Calculated properties

At the r²SCAN-L level, Ba2ZnO3 (C2/c) shows a calculated largest E_g near the Fermi energy of 3.114 eV and a calculated energy gap between occupied and unoccupied states of 3.114 eV.

According to DD-r²SCANH, Tl2Cu2ZrS4 (P-1) has a calculated largest E_g near the Fermi energy of 0.974 eV and a calculated energy gap between occupied and unoccupied states of 0.974 eV.

At the HSE06+D3(BJ) level, Br on the Cl site (Br_{Cl}) (3-fold site) in NaAgCl6 (P-1) (1 in 24) shows a calculated largest E_g near the Fermi energy of 2.364 eV and a calculated energy gap between occupied and unoccupied states of 1.961 eV.

According to DFT-HSE06, Te substituting for S (site 1 of 8) in Cd3ZnS4 (Pm) (12.5% Te) has a calculated largest E_g near the Fermi energy of 1.196 eV and a calculated energy gap between occupied and unoccupied states of 1.196 eV.